Compound, Case, Functional, Largest carbon–molybdenum–nitrogen bond angle [°]
gaseous Mo(CO)5(py)⁻, "doublet, anion of: pentacarbonyl(pyridine)molybdenum", ωB97X-D3(BJ), 180